Calculated properties

RPBE at r2SCAN's lattice run on hafnium zirconate in Pc, N–Mg complex (N_O–Mg_Hf), polar o-phase, alternating Hf/Zr (001) layers, q = +2, 3-coordinate O site, defect point group C1 finished: average distance between the defect N atom and 2 neighboring O atoms = 1.369 Å
RPBE at r2SCAN's lattice run on cubic Y2O3 in Ia-3, N on O's site next to a vacancy of Y, charge +2, C1 symmetry finished: average distance between the defect N atom and 2 neighboring O atoms = 1.276 Å